Calculated properties

Compound & Functional & Result \\
\hline
Σ = 9 (114) CSL boundary in copper (second configuration) doped with C interstitially at site 1 and substitutionally at the spacious host site & r²SCAN & excess free volume 0.768 angstrom; area-specific resistance 0.469 fΩ m² \\
Ru(10$\bar{1}$2) GB with C_i at site 2 & r²SCAN & grain boundary segregation energy per defect -0.96 eV; grain boundary energy 0.11 J/m2; excess free volume 0.364 angstrom \\
O on Co–Ni–Co(0001) under -2.5% strain & the mean of r2SCAN and BEEF-vdW & O adsorption energy at 1/4 ML coverage -2.54 eV; differential E$_{ad}$ of O (θ from 1/4 to 1/2 ML) -1.46 eV; energy of adsorption of additional oxygen from 1/2 up to 1 monolayer coverage -0.61 eV; energy change on swapping the surface and subsurface layers under oxygen 0.14 eV per atom \\
Σ13(134) GB in Rh containing an interstitial S impurity in cavity 3 & r2SCAN (our DFT code, on a learned potential's structure, mesh ang: 44) & grain boundary segregation energy per defect -2.62 eV \\
As for Si in plane 1 (site 3, with 4 Ti and 2 Si as neighbours) at a contact of amorphous Ti0.50Si0.50 on Si, sample 7 & r2SCAN (VASP, relaxed, k points: 4) & segregation energy E$_{seg}$ from the bulk -1.22 eV; shift in the Schottky barrier for electrons -0.04 eV; excess volume introduced by the dopant 1.37 Å^3 \\
chemisorbed oxygen on Ti(0001) dosed at 450 K with 10 L of O$_{2}$ & the mean of r2SCAN and BEEF-vdW & adsorption energy of the last O atoms added -5.80 eV; average E$_{ads}$ of O -5.93 eV \\
substitutional Se on Si site 1, coordinated by 2 Ti and 4 Si, on the film side of the interface between Si and amorphous Ti$_{0.50}$Si$_{0.50}$ (wide sample 4) & r²SCAN & excess volume introduced by the dopant 5.70 Å^3; residual energy (dopant removed) -0.020 eV; magnitude of the residual volume change after removing the dopant 2.1 Å^3 \\
Σ = 3 (112) boundary in elemental molybdenum & r2SCAN (our DFT code, on a learned potential's structure, mesh ang: 45.5) & grain boundary energy 0.67 J/m2 \\